DFT results

Ti2FeIr2PdAl2 [P-4m2]
functional: LAK
density of states within about 0.2 eV of the Fermi energy: 0.411 states/eV per atom
spin polarization near the Fermi level: 20.69 %
largest on-site spin moment: 1.947 Bohr magnetons

cubic LuH2, [001]–[110] shear strain: +4.5%
functional: optB88-vdW
density of states within about 0.2 eV of the Fermi energy: 0.198 states/eV per atom
average v_F: 7.024 10⁵ m/s
strain energy per atom: 5.161 meV atom⁻¹
shear stress σ_s: 3.560 GPa